Computed values

formula & system & method & remark & result \\
\hline
O_i defect in amorphous In-Ga oxide, cation ratio In:Ga = 1:5 & at a site where it relaxes in charge state 0 to a peroxide ion, with O–Ga bonds of 1.97 and 2.01 Å on one O and 1.92 and 2.02 Å on the other & r²SCAN & a learned potential made the glass; not checked against measurements, and a related check on crystals missed; a single hole may be bound too weakly; one site in one model; includes a lasting rearrangement of the glass; a lower form of another sort isn't counted & effective correlation energy U -1.19 eV \\
H interstitial defect in the vicinity of the orthorhombic Hf0.5Zr0.5O2(100)/a-Al2O3 interface & distance to interface 1 = 3.5 Å, in a-Al2O3, CN(O) = 1 at q = +1, CN(Al) = 2 at q = -1 & r²SCAN & one site in one model; its depth differs with its charge; the same calculation in HSE06 missed its lab check & effective correlation energy U (charge 0) -2.96 eV \\
an O vacancy near the interface of HfO2/SiO2 on Si(001) (model 2) & 1.1 Å into the amorphous HfO2 from interface 3, the second interface of SiO2 with HfO2, at a site bonded to 2 Hf + 1 Si & HSE & one site in one model; includes a wider rearrangement of the stack; not converged with the cell's size; a lower structure may be missing; this method missed its lab check & effective correlation energy U (charge +1) -2.04 eV \\
a Ga vacancy near the interface of Al2O3 on As-terminated In0.5Ga0.5As(001) & 8.4 Å into the In0.5Ga0.5As from interface 2, the lower As-terminated (001) face of In0.5Ga0.5As against Al2O3, at a site bonded to 4 As & HISS & one site in one model; the defect moves or rebonds away from this site; not converged with the cell's size; the same calculation in HSE06 missed its lab check & effective correlation energy U (charge 0) -0.53 eV \\
O vacancy near the amorphous La2O3/amorphous HfO2 interface & z = 0.5 Å into a-HfO2 (z = 0 at interface 1), bonding neighbors: 2 Hf, 2 La & r²SCAN & one site in one model; the same calculation in HSE06 missed its lab check & effective correlation energy U (charge 0) 0.50 eV; effective correlation energy U (charge -1) 0.24 eV \\
O vacancy near the interface of amorphous Al2O3 on one-layer MoS2 & 6.3 Å deep in the a-Al2O3 layer measured from interface 2, bonded to 3 Al & TASK & one site in one model; includes a wider rearrangement of the stack; not converged with the cell's size; an unsure charge correction; a lower structure may be missing; the same calculation in HSE06 missed its lab check & effective correlation energy U (charge +1) -1.95 eV \\
N-on-O substitutional defect near the amorphous Al2O3/amorphous InGaZnO4 heterointerface & 1.4 Å deep in the a-Al2O3 layer measured from interface 2, bonded to 3 Al & HSE & one site in one model; includes a wider rearrangement of the stack; not converged with the cell's size; an unsure charge correction; this method missed its lab check & effective correlation energy U (charge +4) 1.66 eV; effective correlation energy U (charge +3) -1.08 eV \\
interstitial Si near the interface of Si4O5N2 on Si(001) & 4.4 Å into the amorphous Si4O5N2 from interface 1, bonded to 1 N + 1 O at charge +2, bonded to 1 H + 1 N + 1 O + 1 Si at charge 0 & r²SCAN & one site in one model; the defect moves or rebonds away from this site; the same calculation in HSE06 missed its lab check & effective correlation energy U (charge +1) -1.49 eV \\